With r²SCAN+rVV10, we obtain for MoO2Cl2 adsorbed on a full inhibitor layer of 3-hexyne (bound by hexyne + H* → C6H11*; 2.7 per nm²) on amorphous MoO3 slab with a surface OH density of 4.1 per nm², modeling the native oxide on molybdenum (1.46 nm² cell) (remark: one patch of a glass that a learned potential made) a closest approach of the molecule's Mo to any surface O atom of 2.18 Å, a height of the precursor Mo atom above the topmost heavy atom of the undisturbed layer of -0.7 Å and a q_Bader of the adsorbed molecule of -0.12 e.